Simulation summary

compound, symmetry, case, theory, remark, result
cubic Ga3AlP4, P-43m, "point defect Hf_Ga, ordered alloy", r2SCAN, -, no. of unpaired e⁻ (charge +1) 0.0; no. of unpaired e⁻ (charge 0) 1
gaseous CoOCl2, -, name: dichlorooxocobalt, binary-encounter-Bethe (BEB) theory on G0W0 levels//ωB97X-D3(BJ), not checked against measurements, peak electron-impact total ionization cross section (TICS) 10.7 Å²; E(σ_max) for electron-impact ionization 88 eV
a-InGaZnO (In:Ga:Zn = 2:1:3), -, "O atom (bonded to 1 In and 3 Zn; 2.93 Å from the defect) at an O vacancy (charge 0; the missing O was bonded to 3 In and 1 Zn; nearest metals In at 1.9 Å, Zn at 2.3 Å, In at 2.4 Å, In at 2.5 Å and Zn at 2.8 Å)", HSE06 on r2SCAN geometries, "such values missed their lab check; a learned potential made the glass; it may ionize in a larger cell; the sign means little, as η is near 1", ¹⁷O quadrupolar coupling constant C_Q 2.73 MHz
surface-fluorinated monoclinic HfO2(-111) (F areal density 18.3 nm⁻²), -, "recoil ejection of O from the surface, initial kinetic energy 14.48 eV on the O atom 1.84 Å beneath the highest atom (O-Hf bonds to the surface: 3), velocity 50° from the outward normal at a random open azimuth, 1.31 nm² cell, 0 K, one trajectory", r2SCAN molecular dynamics, -, change in potential energy ΔU at t = 6.29 fs 2.21 eV; change in potential energy ΔU at t = 12.75 fs 6.63 eV; change in potential energy ΔU at t = 20.53 fs 9.26 eV; change in potential energy ΔU at t = 30.8 fs 10.24 eV; change in potential energy ΔU at t = 41.67 fs 11.37 eV; change in potential energy ΔU at t = 54.49 fs 11.71 eV
Al(CH3)3 adsorbed at Al/Ni-terminated NiAl(110) with 1.2 nm⁻² of pre-adsorbed dmap, -, "1.64 nm² cell, dmap: 1-dimethylamino-2-propoxide", r2SCAN+rVV10//rev-vdW-DF2, the same calculation in rev-vdW-DF2 missed its lab check on clean surfaces; the layer rearranges into a lower form than its reference; the search may have missed a lower arrangement of the layer; the clean surface's cell may differ in width; it binds differently on the clean surface, ΔE_ads relative to the clean surface (positive = weaker adsorption) -0.04 eV
the reaction Ir(CH2CHCHCH2)(Cp)* → Ir(CH2CHCHCH2)* + (Cp)* on Ir(211) precovered with 1.6 (Cp) per nm², -, 1.82 nm² cell, rev-vdW-DF2, "this method missed its lab check on clean surfaces' barriers; the barrier may be too high, as the path starts above the reactants' lowest state; DFT didn't follow the whole path", energy barrier for the surface reaction from the adsorbed initial state 1.55 eV; TS energy vs. gas-phase reactant -2.26 eV
Rh(111) clean surface, -, "reaction Cl* + SiMe3* → SiMe3Cl (ligand's removal by a reducing agent's fragment; following SiMe3Cl → SiMe3* + Cl*; the grafted Si is bonded to one Rh of the surface), surface cell area 0.99 nm²", RPBE//r2SCAN+rVV10, not checked against measurements; its electronic state is in doubt; r2SCAN+rVV10's magnetism here may be an artefact, ΔE to the non-interacting products (reaction energy) -0.05 eV; pre-desorption reaction energy (to adsorbed products) 0.35 eV; energy cost of desorbing the gaseous product from the surface -0.40 eV
"tetragonal (P42/nmc) Hf0.5Zr0.5O2:Sc,H with Sc at a cation-site fraction of 6.25% and H at an anion-site fraction of 3.12%", -, "zero external stress, random alloy modelled by one Hf15Zr15Sc2O62H2 SQS", r2SCAN+rVV10, -, crystal density 8.040 g/cm^3; effective polar optical phonon frequency 191 1/cm